Computed values

r2SCAN+U predicts that orthorhombic Li$_5$VO$_9$P$_2$ (Ibam, no. 72) has a mean net atomic charge of Li from Bader analysis of 0.90 e, a mean net atomic charge of V from Bader analysis of 1.96 e, a mean net atomic charge of P from Bader analysis of 3.88 e and a mean net atomic charge of O from Bader analysis of -1.58 e.
DFT (r2SCAN) predicts that monoclinic intermetallic Ca$_4$PtAg$_3$ (Pm, no. 6) has a mean net atomic charge of Ca from Bader analysis of 1.36 e, a mean net atomic charge of Pt from Bader analysis of -1.90 e and a mean net atomic charge of Ag from Bader analysis of -1.18 e.
r2SCAN+rVV10 gives triclinic C$_{16}$H$_6$F$_{10}$N$_2$ (P$\bar{1}$, no. 2) a m$_e$* (12° from [110]) of 4.6 m₀ and a m$_e$* (23° from [100]) of 22 m₀.
DFT (r2SCAN) gives orthorhombic intermetallic MnAl$_5$ (Pmma, no. 51) an elastic modulus c$_{44}$ of 44.3 GPa, an elastic modulus c$_{55}$ of 54.5 GPa and an elastic modulus c$_{66}$ of 58.1 GPa.